At the GGA-PBE level, half-Heusler ScNiBi (-2.4% (001) biaxial strain) shows a cell volume per atom of 19.7 Å^3/atom. At the SevenNet-0 (machine-learned potential) level, CdMnSSe in Cm, No. 8 (-1.5% (001) biaxial strain) shows a cell volume per atom of 25.7 Å^3/atom. According to GGA-PBEsol, rock-salt hafnium(III) nitride has an elastic tensor component C44 of 123.9 GPa, a Poisson's ratio (Hill) of 0.256, a polycrystalline longitudinal sound velocity of 6.103 km/s, a polycrystalline shear wave velocity of 3.495 km/s and a Debye temperature (elastic) of 513.0 K. Experimentally, it has a C44 of 150 GPa (rock salt), a Poisson's ratio of 0.25 (cubic) and a Debye temperature of 421 K (B1, calorimetric, computed per mole of metal atoms only, low-temperature specific heat). At the GGA-PBE level, AgNaClBr in P3m1 shows a calculated band gap Eg of 2.17 eV. According to PBEsol+D3, SrBiO2I in Cmcm, No. 63 (ε = -1.5% along [100], all other strain components zero) has a hole conductivity effective mass (directional harmonic mean) of 1.628 m₀, a ΔE vs. the undeformed cell of 1.877 meV/atom and a uniaxial normal stress (compression negative) of -1.849 GPa. At the SevenNet-0 (machine-learned potential) level, Cr2NbC3 in P-3m1 shows an elastic tensor component C44 of 103.1 GPa, a Poisson's ratio (Hill) of 0.383, a polycrystalline longitudinal sound velocity of 7.742 km/s, a polycrystalline shear wave velocity of 3.377 km/s and a Debye temperature (elastic) of 537.4 K. At the GGA-PBEsol level, GeSn2N4 in P2_1/m, No. 11 (remark: doubtful) shows a formation enthalpy of 0.13 eV/atom. According to PBE+D3(BJ), Bi5SbTe6 in P3m1, No. 156 (+1.5% (0001) biaxial strain) has an out-of-plane strain ε⊥ for the (0001) orientation of -1.649 %.